Calculated properties

## TiO₂(101) (anatase, clean surface), B atom (bonded to 3 F, and to O of the surface) of intact adsorbed BF3, θ = 0.86 nm⁻²
PBEsol ΔSCF on r2SCAN+rVV10 geometries results
remark: its lab check passed, but had no case like this
B 1s core ionization energy (relative to the vacuum level of the surface with no adsorbate, calibrated using one experimental peak): 198.92 eV